Relaxed structures from a DFT study of interstitial H near the interface of SiO2 on relaxed Si0.75Ge0.25(001)

They can include metastable forms and reference structures, such as a clean host or a free molecule. Learned potentials proposed many of the starting structures, and made any amorphous part.

A periodic cell (Ge24H5O72Si112, charge -1), relaxed in r2SCAN:
213
Lattice="10.9898 0 0 0 10.9898 0 0.0872 0.6446 30.3031" pbc="T T T"
H 2.72 8.351 0.036
O 10.621 5.264 0.141
O 10.902 0.367 0.303
O 5.284 9.13 0.42
O 3.504 10.956 0.377
Ge 6.6 1.214 0.544
Ge 1.716 7.324 0.544
Si 4.683 4.713 0.7
Si 6.561 6.269 0.717
Si 0.947 1.531 0.819
Si 9.852 10.191 0.789
Si 9.493 4.369 0.893
Si 5.762 8.236 1.718
Si 2.728 0.403 1.794
Si 5.582 2.913 1.935
Si 2.866 5.703 1.885
Si 0.1 8.498 1.926
Si 8.194 0.211 2.051
Si 10.819 2.968 2.178
Si 8.193 5.665 2.258
Si 4.203 7.107 3.23
Si 1.53 9.829 3.234
Si 4.137 1.612 3.262
Si 1.436 4.337 3.26
Si 9.676 7.149 3.32
Si 6.93 9.669 3.27
Si 9.521 1.555 3.478
Si 6.915 4.16 3.468
Ge 5.492 0.117 4.601
Si 2.849 8.459 4.638
Ge 0.058 0.142 4.666
Si 2.788 2.97 4.654
Ge 0.043 5.696 4.666
Ge 5.492 5.652 4.682
Si 8.325 8.454 4.72
Si 8.266 2.908 4.88
Ge 6.86 1.487 6.13
Ge 1.43 1.584 6.068
Si 4.116 4.298 6.095
Si 9.672 4.318 6.121
Ge 6.936 7.046 6.078
Ge 1.45 7.096 6.061
Si 4.151 9.787 6.074
Si 9.67 9.788 6.111
Si 2.802 0.171 7.447
Si 5.528 8.438 7.439
Si 0.043 2.945 7.466
Si 5.487 2.923 7.461
Si 2.781 5.676 7.459
Si 8.3 5.667 7.478
Si 0.041 8.432 7.472
Si 8.302 11.139 7.482
Si 4.133 1.562 8.823
Si 9.654 1.567 8.809
Si 1.423 4.293 8.815
Si 6.917 4.268 8.796
Si 4.15 7.067 8.791
Si 9.643 7.061 8.822
Si 1.437 9.788 8.814
Si 6.917 9.774 8.809
Si 2.796 2.946 10.181
Si 8.302 2.933 10.171
Ge 10.999 5.64 10.192
Ge 5.508 5.651 10.16
Si 2.808 8.427 10.183
Si 8.271 8.429 10.173
Ge 0.042 11.163 10.196
Ge 5.533 11.165 10.192
Si 9.621 9.774 11.547
Ge 1.447 1.594 11.617
Ge 6.944 1.592 11.611
Si 4.138 4.287 11.578
Si 9.626 4.263 11.597
Ge 1.433 7.027 11.585
Ge 6.9 7.051 11.577
Si 4.161 9.779 11.576
Si 8.261 5.64 12.937
Si 10.964 8.393 12.888
Si 5.54 3.004 12.963
Si 11.019 2.959 12.998
Si 2.78 5.605 12.987
Si 5.491 8.409 12.963
Si 2.855 11.173 12.952
Si 8.325 11.151 12.954
Si 1.371 9.775 14.144
Si 4.25 1.588 14.305
Si 9.649 1.582 14.325
Si 4.086 7.036 14.317
Si 9.638 6.977 14.273
Si 6.952 9.741 14.254
Si 1.425 4.259 14.418
Si 6.865 4.398 14.37
Si 8.26 2.98 15.624
Si 2.634 8.403 15.566
Si 8.325 8.394 15.614
Ge 0.082 11.142 15.641
Si 2.815 2.835 15.738
Ge 5.684 11.155 15.654
Ge 11.021 5.701 15.794
Ge 5.458 5.799 15.816
Ge 3.745 10.141 16.687
Si 2.03 0.831 16.837
Si 10.11 9.334 16.833
Si 7.079 1.559 17.026
Si 0.85 7.671 16.951
Si 4.21 4.193 17.09
Si 6.88 7.297 17.124
Ge 9.7 4.126 17.16
H 10.729 3.08 17.615
O 8.362 0.913 17.879
H 6.758 3.94 18.116
O 6.267 8.455 18.138
H 3.925 9.752 18.142
O 3.263 5.034 18.197
O 7.609 6.301 18.151
Si 5.653 2.808 18.329
O 9.73 9.733 18.397
O 1.895 0.69 18.495
O 4.378 1.598 18.562
O 1.047 7.549 18.602
Si 8.668 5.371 18.923
Si 8.838 10.915 19.058
O 0.864 5.062 19.316
Si 3.005 1.522 19.369
Si 2.363 4.499 19.433
O 2.238 2.929 19.469
O 9.733 6.467 19.534
Si 6.436 9.067 19.631
Si 0.342 6.547 19.665
O 7.491 10.284 19.7
O 5.879 2.924 19.99
O 9.72 0.702 20.196
O 8.001 4.642 20.214
O 4.992 9.597 20.174
O 6.945 7.96 20.724
Si 6.575 4.126 20.787
O 3.239 1.015 20.886
O 2.945 4.937 20.871
O 5.534 5.373 20.856
O 3.807 7.379 20.894
O 0.783 6.916 21.176
Si 4.116 5.879 21.409
Si 4.191 8.867 21.386
Si 10.305 11.335 21.666
O 0.902 0.55 21.907
O 2.866 9.651 21.857
O 10.032 9.757 21.867
Si 2.484 11.222 22.062
O 6.864 3.543 22.266
Si 6.732 8.024 22.333
O 5.273 8.7 22.61
Si 0.468 6.661 22.729
O 9.49 1.158 22.806
O 4.064 5.838 23.027
O 6.846 6.547 22.959
O 7.855 8.924 23.049
O 10.961 5.171 23.133
O 10.156 7.515 23.119
Si 9.459 8.944 23.124
O 3.025 0.637 23.537
O 1.778 7.01 23.627
Si 6.399 3.12 23.737
O 5.026 2.287 23.795
Si 9.094 1.85 24.212
Si 3.121 6.337 24.239
O 7.519 2.13 24.332
O 9.9 3.218 24.353
Si 10.055 4.802 24.426
Si 7.069 5.904 24.424
O 9.834 9.571 24.533
Si 3.943 1.416 24.611
O 6.266 4.503 24.587
O 8.637 5.565 24.551
O 3.915 7.416 25.148
O 2.784 5.059 25.157
O 3.003 2.453 25.417
O 9.463 0.951 25.498
O 6.524 6.987 25.518
O 4.639 11.439 25.73
O 10.85 5.178 25.781
Si 10.078 10.493 25.789
O 0.689 10.594 26.005
Si 3.142 3.868 26.168
Si 5.143 7.535 26.2
O 5.227 9.074 26.705
O 4.588 4.043 26.869
Si 4.494 10.483 27.041
O 9.401 9.84 27.113
O 2.917 10.262 27.328
O 2.136 3.883 27.408
Si 10.571 5.128 27.359
Si 1.43 10.842 27.418
O 4.87 6.597 27.495
O 9.074 5.655 27.703
O 1.321 1.416 27.752
O 10.695 3.608 27.959
Si 5.133 5.073 27.985
O 0.662 6.141 28.038
O 6.702 4.706 28.118
Si 1.159 2.933 28.242
O 5.075 11.116 28.438
O 0.616 10.009 28.544
Si 10.045 9.533 28.559
Si 7.944 5.436 28.833
O 10.077 7.982 28.965
O 4.427 4.92 29.438
Si 0.303 6.976 29.382
O 7.373 6.817 29.507
H 7.403 2.39 29.616
O 9.223 10.322 29.702
O 1.547 2.997 29.803
O 8.559 4.486 30.012
Si 5.067 11.233 30.078

A periodic cell (Ge24H5O72Si112, charge -1), relaxed in r2SCAN:
213
Lattice="10.9898 0 0 0 10.9898 0 0.0872 0.6446 30.3031" pbc="T T T"
H 2.672 8.347 0.018
O 10.453 5.41 0.122
O 10.868 0.336 0.306
O 5.284 9.104 0.389
O 3.487 10.917 0.392
Ge 6.574 1.202 0.542
Ge 1.66 7.317 0.507
Si 4.656 4.701 0.68
Si 6.553 6.243 0.702
Si 0.935 1.489 0.796
Si 9.831 10.158 0.818
Si 9.462 4.382 0.896
Si 5.752 8.219 1.698
Si 2.704 0.373 1.802
Si 5.546 2.902 1.927
Si 2.833 5.705 1.854
Si 0.077 8.475 1.942
Si 8.169 0.206 2.049
Si 10.828 2.977 2.13
Si 8.149 5.638 2.278
Si 1.42 4.338 3.247
Si 4.174 7.105 3.206
Si 1.505 9.813 3.242
Si 4.105 1.601 3.259
Si 9.64 7.13 3.323
Si 6.902 9.663 3.263
Si 9.509 1.572 3.445
Si 6.865 4.143 3.478
Ge 5.464 0.11 4.597
Si 2.761 2.967 4.648
Si 2.83 8.45 4.637
Ge 0.027 0.147 4.652
Ge 0.015 5.684 4.661
Ge 5.449 5.65 4.677
Si 8.294 8.448 4.717
Si 8.244 2.901 4.87
Ge 6.836 1.483 6.124
Ge 1.396 1.586 6.061
Si 4.079 4.299 6.094
Si 9.641 4.314 6.119
Ge 6.898 7.046 6.072
Ge 1.42 7.09 6.053
Si 4.122 9.786 6.075
Si 9.639 9.792 6.101
Si 2.77 0.176 7.442
Si 5.497 8.439 7.441
Si 5.458 2.926 7.452
Si 11.001 2.944 7.466
Si 2.745 5.676 7.458
Si 8.265 5.668 7.472
Si 11.001 8.434 7.46
Si 8.272 11.136 7.481
Si 4.1 1.572 8.818
Si 9.618 1.568 8.809
Si 1.388 4.298 8.816
Si 6.879 4.273 8.794
Si 4.113 7.071 8.788
Si 9.61 7.067 8.813
Si 1.403 9.791 8.806
Si 6.886 9.776 8.813
Si 8.261 2.935 10.167
Si 2.765 2.958 10.185
Ge 10.958 5.644 10.188
Ge 5.469 5.659 10.159
Si 2.776 8.439 10.179
Si 8.242 8.431 10.176
Ge 5.499 11.177 10.187
Ge 10.996 11.161 10.192
Ge 1.405 1.599 11.606
Ge 6.902 1.601 11.616
Si 4.106 4.302 11.589
Si 9.571 4.273 11.59
Ge 1.394 7.04 11.574
Ge 6.864 7.058 11.578
Si 4.124 9.801 11.574
Si 9.586 9.781 11.554
Si 8.198 5.631 12.949
Si 10.931 8.401 12.89
Si 5.514 3.019 12.978
Si 10.965 2.962 12.973
Si 2.744 5.635 12.984
Si 5.462 8.435 12.954
Si 2.824 11.202 12.956
Si 8.281 11.159 12.965
Si 1.344 9.793 14.138
Si 4.202 1.639 14.329
Si 9.609 1.587 14.333
Si 9.582 6.981 14.254
Si 4.074 7.067 14.302
Si 6.918 9.75 14.284
Si 1.383 4.25 14.374
Si 6.805 4.409 14.428
Si 2.614 8.417 15.553
Si 8.294 8.372 15.631
Ge 11.027 11.131 15.636
Si 8.235 2.991 15.658
Ge 11.01 5.705 15.74
Ge 5.619 11.178 15.654
Si 2.809 2.939 15.771
Ge 5.3 5.761 15.873
Ge 3.672 10.185 16.702
Si 1.973 0.918 16.785
Si 10.117 9.286 16.834
Si 3.189 5.041 16.93
Si 0.873 7.617 16.916
Si 7.085 1.507 17.038
Si 6.83 7.216 17.093
Ge 9.733 4.135 17.153
H 10.761 3.096 17.627
O 8.338 0.833 17.898
H 5.513 4.008 17.997
O 7.519 6.117 18.077
O 6.319 8.385 18.158
H 3.883 9.846 18.175
O 9.761 9.687 18.409
O 1.808 0.827 18.452
Si 5.649 2.623 18.482
O 4.186 1.913 18.608
O 3.288 4.799 18.601
O 1.081 7.495 18.574
Si 8.701 5.401 18.9
Si 8.865 10.855 19.074
Si 2.844 1.575 19.441
O 9.702 6.569 19.46
O 0.8 5.096 19.587
Si 0.311 6.631 19.702
Si 6.505 8.964 19.651
Si 2.251 4.431 19.777
O 7.542 10.198 19.751
O 2.012 2.863 19.912
O 6.301 2.693 19.98
O 9.773 0.677 20.17
O 8.037 4.67 20.198
O 5.058 9.467 20.209
O 7.02 7.822 20.71
O 3.307 0.817 20.787
Si 6.716 3.994 20.841
O 5.472 5.032 20.882
O 3.956 7.22 20.994
O 2.849 4.902 21.203
O 0.652 7.178 21.19
Si 4.304 8.732 21.446
Si 4.184 5.717 21.554
Si 10.378 11.327 21.638
O 0.997 11.361 21.843
O 2.993 9.529 21.934
O 9.918 9.807 21.905
Si 2.582 11.1 22.036
O 7.042 3.438 22.312
Si 6.825 7.838 22.32
O 5.415 8.595 22.644
O 9.728 1.292 22.763
Si 0.605 6.879 22.771
O 6.845 6.337 22.904
O 10.983 5.427 23.135
O 7.992 8.586 23.098
O 4.278 5.722 23.175
Si 9.509 9.037 23.248
O 3.128 0.643 23.47
O 2.046 7.031 23.469
O 10.604 7.907 23.51
O 5.155 2.268 23.825
Si 6.582 3.008 23.791
O 9.703 3.475 24.11
Si 9.254 1.953 24.153
O 7.647 1.916 24.322
Si 3.239 6.311 24.268
Si 10.076 4.989 24.398
Si 7.149 5.878 24.434
O 9.487 9.954 24.548
Si 4.012 1.416 24.583
O 8.751 5.887 24.588
O 6.582 4.377 24.675
O 2.736 5.083 25.173
O 3.943 7.414 25.212
O 3.058 2.482 25.332
O 9.88 1.28 25.487
O 6.518 6.951 25.477
O 4.646 11.434 25.73
O 10.881 5.099 25.788
Si 10.114 10.704 25.793
O 0.718 10.445 25.953
Si 3.151 3.87 26.138
Si 5.196 7.538 26.226
O 5.312 9.082 26.701
O 4.602 4.103 26.811
Si 4.522 10.463 27.034
O 9.398 10.152 27.14
O 2.95 10.163 27.284
O 2.166 3.821 27.39
Si 10.578 5.036 27.365
Si 1.471 10.764 27.357
O 4.951 6.622 27.54
O 1.382 1.357 27.614
O 9.076 5.554 27.698
O 10.716 3.509 27.934
Si 5.144 5.072 27.984
O 6.696 4.653 28.138
O 0.658 6.037 28.075
Si 1.189 2.842 28.189
O 5.05 11.121 28.435
Si 10.054 9.603 28.515
O 0.638 10.038 28.538
O 10.092 8.008 28.701
Si 7.949 5.375 28.841
Si 0.239 7.001 29.313
O 4.402 4.9 29.415
O 7.4 6.77 29.506
H 7.365 2.367 29.603
O 1.574 2.874 29.749
O 9.227 10.244 29.738
O 8.555 4.428 30.025
Si 5.049 11.217 30.08

A periodic cell (Ge24H5O72Si112, net moment 1 μB), relaxed in r2SCAN:
213
Lattice="10.9898 0 0 0 10.9898 0 0.0872 0.6446 30.3031" pbc="T T T"
H 2.738 8.351 0.031
O 10.656 5.237 0.132
O 10.918 0.384 0.3
O 5.286 9.137 0.433
O 3.511 10.968 0.376
Ge 6.609 1.219 0.538
Ge 1.733 7.326 0.542
Si 4.694 4.714 0.704
Si 6.568 6.277 0.717
Si 0.957 1.549 0.828
Si 9.868 10.205 0.779
Si 9.509 4.373 0.89
Si 5.772 8.242 1.725
Si 2.74 0.416 1.794
Si 5.6 2.919 1.936
Si 2.879 5.708 1.887
Si 0.116 8.51 1.918
Si 8.207 0.218 2.045
Si 10.825 2.976 2.191
Si 8.211 5.679 2.251
Si 4.214 7.113 3.233
Si 1.544 9.839 3.229
Si 4.151 1.623 3.262
Si 1.448 4.347 3.264
Si 9.692 7.164 3.315
Si 6.945 9.68 3.271
Si 9.529 1.559 3.481
Si 6.935 4.172 3.462
Ge 5.507 0.13 4.6
Si 2.863 8.471 4.636
Ge 0.072 0.151 4.663
Si 2.804 2.982 4.655
Ge 0.057 5.712 4.664
Ge 5.51 5.661 4.678
Si 8.342 8.467 4.719
Si 8.28 2.921 4.879
Ge 6.873 1.504 6.13
Ge 1.442 1.596 6.064
Si 4.133 4.311 6.095
Si 9.687 4.332 6.117
Ge 1.464 7.112 6.059
Ge 6.95 7.059 6.073
Si 4.164 9.801 6.071
Si 9.686 9.802 6.111
Si 2.816 0.186 7.443
Si 5.543 8.453 7.434
Si 8.317 0.167 7.479
Si 5.504 2.941 7.465
Si 0.058 2.96 7.46
Si 2.798 5.694 7.455
Si 8.315 5.681 7.473
Si 0.057 8.448 7.473
Si 4.149 1.576 8.818
Si 9.667 1.586 8.806
Si 1.44 4.308 8.806
Si 6.934 4.291 8.802
Si 4.165 7.087 8.79
Si 9.656 7.077 8.816
Si 1.453 9.806 8.816
Si 6.932 9.791 8.802
Si 8.318 2.95 10.173
Si 2.818 2.968 10.171
Ge 5.528 5.683 10.164
Ge 11.015 5.656 10.179
Si 2.826 8.446 10.184
Si 8.287 8.448 10.165
Ge 0.056 11.185 10.192
Ge 5.545 11.175 10.185
Si 9.635 9.79 11.538
Ge 1.47 1.617 11.602
Ge 6.951 1.603 11.602
Si 4.159 4.311 11.567
Si 9.646 4.287 11.59
Ge 1.443 7.042 11.574
Ge 6.914 7.095 11.589
Si 4.178 9.795 11.583
Si 8.283 5.674 12.927
Si 10.978 8.41 12.876
Si 2.865 11.19 12.945
Si 8.329 11.159 12.942
Si 0.064 2.989 12.981
Si 5.551 3.02 12.952
Si 2.8 5.628 12.973
Si 5.508 8.45 13.001
Si 1.388 9.784 14.133
Si 4.249 1.617 14.297
Si 9.684 1.584 14.265
Si 6.883 4.42 14.343
Si 9.651 7.011 14.271
Si 4.088 7.053 14.323
Si 6.973 9.791 14.31
Si 1.449 4.297 14.413
Si 8.355 3.038 15.542
Si 2.652 8.434 15.577
Si 8.329 8.396 15.645
Ge 0.07 11.142 15.604
Si 2.803 2.835 15.738
Ge 5.681 11.245 15.7
Ge 0.081 5.766 15.78
Ge 5.473 5.802 15.804
Ge 3.743 10.178 16.715
Si 1.977 0.828 16.834
Si 10.107 9.363 16.84
Si 0.866 7.727 16.974
Si 7.198 1.787 17.109
Si 4.201 4.205 17.076
Ge 9.788 4.159 17.114
Si 6.885 7.265 17.143
H 10.807 3.104 17.566
H 7.237 3.261 17.799
O 8.396 1.044 17.961
O 7.54 6.137 18.101
O 3.286 5.029 18.207
O 6.308 8.4 18.196
H 3.912 9.755 18.165
Si 5.377 2.569 18.334
O 9.717 9.798 18.389
O 1.742 0.678 18.493
O 1.039 7.598 18.63
O 4.232 1.441 18.664
Si 8.705 5.353 18.891
Si 8.839 10.965 19.085
O 0.864 5.104 19.298
Si 2.806 1.475 19.425
O 2.185 2.944 19.424
Si 2.348 4.516 19.429
O 9.712 6.493 19.494
Si 0.326 6.581 19.672
Si 6.455 9.079 19.663
O 7.464 10.336 19.665
O 5.854 3.029 19.82
O 7.993 4.587 20.14
O 9.72 0.707 20.244
O 5.001 9.595 20.194
Si 6.557 4.144 20.743
O 5.532 5.392 20.841
O 7.002 8.017 20.777
O 3.064 1.022 20.939
O 2.953 4.913 20.864
O 3.796 7.374 20.861
O 0.734 6.904 21.197
Si 4.106 5.885 21.404
Si 4.185 8.85 21.391
Si 10.235 11.28 21.725
O 2.855 9.622 21.862
O 9.902 9.707 21.856
O 0.825 11.428 22.029
Si 2.413 11.162 22.14
O 6.788 3.455 22.177
Si 6.73 8.024 22.381
O 5.252 8.667 22.621
O 9.414 1.117 22.84
Si 0.418 6.626 22.753
O 6.856 6.522 22.938
O 4.043 5.859 23.013
O 10.908 5.13 23.129
O 10.101 7.475 23.139
O 7.813 8.903 23.183
Si 9.422 8.914 23.17
O 2.994 0.577 23.589
O 1.735 6.97 23.637
O 4.988 2.23 23.743
Si 6.343 3.091 23.682
Si 9.046 1.825 24.246
Si 3.094 6.32 24.243
O 7.483 2.164 24.321
O 9.912 3.159 24.39
Si 10.028 4.751 24.441
Si 7.031 5.864 24.408
O 6.179 4.487 24.494
O 9.921 9.573 24.521
Si 3.937 1.382 24.629
O 8.584 5.469 24.558
O 2.788 5.019 25.134
O 3.878 7.401 25.154
O 3.016 2.43 25.436
O 9.351 0.9 25.525
O 6.483 6.944 25.496
O 4.668 11.423 25.732
O 10.831 5.175 25.773
Si 10.07 10.486 25.805
O 0.668 10.68 26.022
Si 3.154 3.853 26.174
Si 5.117 7.515 26.2
O 5.218 9.053 26.697
O 4.603 4.037 26.865
Si 4.497 10.467 27.044
O 9.414 9.779 27.108
O 2.913 10.267 27.303
O 2.15 3.891 27.414
Si 10.573 5.134 27.359
Si 1.434 10.864 27.432
O 4.854 6.586 27.499
O 9.078 5.663 27.705
O 1.357 1.428 27.81
O 10.708 3.617 27.96
Si 5.138 5.064 27.991
O 0.667 6.155 28.021
O 6.709 4.712 28.114
Si 1.174 2.952 28.264
O 5.076 11.096 28.44
O 0.625 10 28.538
Si 10.056 9.517 28.567
Si 7.948 5.443 28.835
O 10.086 7.976 29.004
O 4.437 4.908 29.445
Si 0.322 6.968 29.385
O 7.373 6.824 29.504
H 7.412 2.397 29.612
O 9.239 10.335 29.692
O 1.552 3.041 29.826
O 8.565 4.495 30.014
Si 5.073 11.235 30.079

A periodic cell (Ge24H5O72Si112, net moment 1 μB), relaxed in r2SCAN:
213
Lattice="10.9898 0 0 0 10.9898 0 0.0872 0.6446 30.3031" pbc="T T T"
H 2.733 8.346 0.025
O 10.645 5.237 0.12
O 10.919 0.383 0.303
O 5.29 9.132 0.439
O 3.511 10.966 0.382
Ge 6.612 1.217 0.553
Ge 1.733 7.325 0.552
Si 4.696 4.712 0.713
Si 6.571 6.276 0.726
Si 0.958 1.547 0.839
Si 9.87 10.206 0.795
Si 9.508 4.371 0.894
Si 5.773 8.24 1.737
Si 2.742 0.413 1.805
Si 5.6 2.917 1.948
Si 2.882 5.707 1.897
Si 0.118 8.509 1.931
Si 8.21 0.218 2.062
Si 10.826 2.977 2.199
Si 8.214 5.675 2.258
Si 4.217 7.113 3.243
Si 1.55 9.838 3.241
Si 4.152 1.621 3.273
Si 1.451 4.346 3.274
Si 9.695 7.16 3.326
Si 6.948 9.675 3.282
Si 9.532 1.561 3.496
Si 6.939 4.169 3.474
Ge 5.507 0.123 4.608
Si 2.867 8.468 4.645
Ge 0.074 0.147 4.674
Si 2.806 2.979 4.663
Ge 0.059 5.708 4.677
Ge 5.511 5.657 4.687
Si 8.346 8.461 4.728
Si 8.281 2.919 4.893
Ge 6.875 1.498 6.141
Ge 1.447 1.594 6.077
Si 4.135 4.304 6.105
Si 9.688 4.327 6.133
Ge 1.47 7.11 6.072
Ge 6.955 7.055 6.087
Si 4.166 9.795 6.084
Si 9.688 9.794 6.122
Si 5.543 8.449 7.443
Si 2.818 0.178 7.454
Si 5.502 2.933 7.472
Si 0.058 2.955 7.471
Si 2.801 5.684 7.461
Si 8.316 5.674 7.486
Si 0.055 8.441 7.481
Si 8.321 11.148 7.486
Si 4.145 1.573 8.829
Si 9.667 1.579 8.813
Si 1.448 4.299 8.813
Si 6.941 4.273 8.806
Si 4.164 7.082 8.792
Si 9.655 7.076 8.827
Si 1.458 9.793 8.822
Si 6.938 9.783 8.811
Si 8.322 2.938 10.175
Si 2.81 2.959 10.177
Ge 11.013 5.645 10.182
Ge 5.52 5.658 10.155
Si 2.829 8.435 10.179
Si 8.291 8.443 10.169
Ge 0.054 11.168 10.194
Ge 5.547 11.168 10.184
Ge 1.463 1.607 11.611
Ge 6.962 1.593 11.612
Si 4.148 4.297 11.572
Si 9.647 4.269 11.595
Ge 1.446 7.037 11.577
Ge 6.922 7.064 11.569
Si 4.178 9.784 11.572
Si 9.636 9.781 11.55
Si 5.549 3.015 12.943
Si 8.288 5.651 12.914
Si 10.977 8.402 12.876
Si 2.865 11.174 12.93
Si 0.047 2.971 12.994
Si 2.783 5.601 12.967
Si 5.508 8.419 12.954
Si 8.341 11.15 12.957
Si 1.383 9.788 14.125
Si 4.259 1.597 14.277
Si 9.666 1.594 14.318
Si 6.886 4.408 14.338
Si 9.668 6.97 14.261
Si 4.06 7.069 14.275
Si 6.971 9.735 14.268
Si 1.452 4.262 14.418
Si 8.267 3.001 15.613
Si 2.647 8.432 15.552
Si 8.387 8.39 15.619
Ge 0.096 11.154 15.623
Ge 5.679 11.16 15.634
Si 2.832 2.818 15.731
Ge 5.437 5.811 15.743
Ge 0.081 5.733 15.797
Ge 3.759 10.146 16.705
Si 10.142 9.363 16.844
Si 2.026 0.82 16.852
Si 7.096 1.558 16.989
Si 6.853 7.332 17.036
Si 0.887 7.714 16.956
Ge 9.767 4.11 17.132
Si 4.18 4.241 17.07
H 10.749 3.058 17.657
O 8.341 0.98 17.931
H 6.754 5.29 18.009
O 7.425 5.994 18.123
Si 5.468 2.632 18.248
O 3.236 5.056 18.192
O 6.371 8.359 18.218
H 3.966 9.742 18.155
O 9.729 9.775 18.398
O 1.857 0.673 18.521
O 1.107 7.623 18.618
O 4.34 1.566 18.772
Si 8.816 5.327 18.974
Si 8.841 10.947 19.073
O 0.821 5.136 19.323
O 2.159 2.965 19.415
Si 2.312 4.539 19.421
O 9.715 6.62 19.356
Si 2.871 1.531 19.45
O 6.207 3.218 19.578
Si 0.339 6.649 19.647
Si 6.48 9.062 19.681
O 7.488 10.31 19.698
O 9.72 0.713 20.221
O 5.019 9.579 20.181
O 8.095 4.781 20.319
Si 6.627 4.213 20.762
O 5.517 5.385 20.823
O 7.005 7.984 20.785
O 2.935 4.932 20.851
O 3.79 7.379 20.865
O 3.103 1.086 20.974
O 0.676 6.955 21.186
Si 4.095 5.888 21.404
Si 4.19 8.857 21.384
Si 10.243 11.289 21.704
O 2.87 9.653 21.831
O 9.901 9.718 21.853
O 0.838 11.437 21.985
O 6.734 3.409 22.137
Si 2.425 11.189 22.136
Si 6.729 8.017 22.392
O 5.253 8.67 22.615
O 9.435 1.13 22.824
Si 0.411 6.653 22.753
O 6.847 6.511 22.939
O 4.045 5.847 23.01
O 10.904 5.157 23.119
O 10.108 7.504 23.171
O 7.811 8.904 23.178
Si 9.42 8.94 23.177
O 2.978 0.573 23.602
O 1.752 6.98 23.604
O 4.985 2.208 23.744
Si 6.334 3.07 23.67
Si 9.062 1.836 24.231
Si 3.095 6.319 24.241
O 7.494 2.156 24.284
O 9.914 3.178 24.356
Si 10.031 4.767 24.439
Si 7.027 5.856 24.414
O 6.186 4.472 24.469
O 9.899 9.617 24.522
Si 3.927 1.378 24.642
O 8.583 5.476 24.552
O 2.775 5.024 25.131
O 3.881 7.402 25.145
O 3.014 2.443 25.432
O 9.371 0.936 25.524
O 6.473 6.934 25.495
O 4.66 11.425 25.744
O 10.831 5.181 25.771
Si 10.071 10.513 25.818
O 0.672 10.684 26.024
Si 3.151 3.862 26.179
Si 5.111 7.515 26.206
O 5.217 9.055 26.69
O 4.606 4.054 26.853
O 9.41 9.81 27.116
Si 4.496 10.466 27.059
O 2.911 10.258 27.306
O 2.157 3.897 27.422
Si 10.574 5.138 27.363
Si 1.437 10.867 27.439
O 4.845 6.589 27.502
O 9.077 5.66 27.702
O 1.371 1.434 27.801
O 10.714 3.616 27.95
Si 5.138 5.068 27.997
O 0.669 6.159 28.018
O 6.711 4.72 28.104
Si 1.179 2.955 28.271
O 5.076 11.091 28.45
O 0.622 10.012 28.541
Si 10.054 9.527 28.575
Si 7.95 5.443 28.84
O 10.089 7.98 28.985
O 4.442 4.905 29.447
Si 0.323 6.973 29.386
O 7.373 6.823 29.507
H 7.41 2.39 29.62
O 9.238 10.335 29.705
O 1.55 3.038 29.831
O 8.565 4.491 30.014
Si 5.076 11.233 30.095
